crystal & space group & system & theory & remark & result \\
\hline
FeSi-type PdAl(001) & - & 9.8 Å thick layer & DFT (PBEsol) & - & density of states within about 0.2 eV of the Fermi level 0.323 states/eV per atom \\
rock-salt ZrN(001) & Fm$\bar{3}$m & 11.4 Å thick layer & DFT-LDA & - & density of states within about 0.2 eV of the Fermi level 0.343 states/eV per atom \\
TiZrC2 & P4/mmm & (110) surface, 11.4 Å film & r2SCAN+D3(BJ)-ATM & - & density of states within about 0.2 eV of the Fermi level 0.193 states/eV per atom \\
tetragonal NaAlGe & P4/nmm & - & MS2 & - & density of states within about 0.2 eV of the Fermi level 0.128 states/eV per atom \\
tetragonal ordered FeS$_{0.5}$Se$_{0.5}$ & P4mm & sheet, 2-layer-thick film & DFT-LDA & doubtful & density of states within about 0.2 eV of the Fermi level 0.629 states/eV per atom \\
B2 CoAl & Pm-3m & (110) surface, 12.0 Å film & DFT-LDA & - & density of states within about 0.2 eV of the Fermi level 0.482 states/eV per atom \\
trigonal VS$_{2}$ & P$\bar{3}$m1 & - & PBE+D3(BJ) & - & density of states within about 0.2 eV of the Fermi level 0.684 states/eV per atom; mean Fermi velocity 3.409 10⁵ m/s \\
hexagonal Fe$_{3}$Ge$_{2}$(11$\bar{2}$0) & P$\bar{6}$m2 & 3.9 Å thick layer & r2SCAN meta-GGA & - & density of states within about 0.2 eV of the Fermi level 0.654 states/eV per atom; spin polarisation near the Fermi level -29.00 %; largest spin moment on one atom 2.617 μB \\
C49 HfGe$_{2}$(010) & - & 7.4 Å thick layer & DFT (PBEsol) & - & density of states within about 0.2 eV of the Fermi level 0.526 states/eV per atom \\
Li$_{3}$InGa & - & (11-20) film, film thickness ~9 Å & DFT (PBE) & - & density of states within about 0.2 eV of the Fermi level 0.304 states/eV per atom \\
trigonal TiAl(10$\bar{1}$0) & P$\bar{3}$m1 & 5.1 Å thick layer & DFT (PBE) & - & density of states within about 0.2 eV of the Fermi level 1.270 states/eV per atom \\
MoGe$_{2}$ & - & (001) film, film thickness ~8 Å & DFT (PBEsol) & - & density of states within about 0.2 eV of the Fermi level 0.709 states/eV per atom \\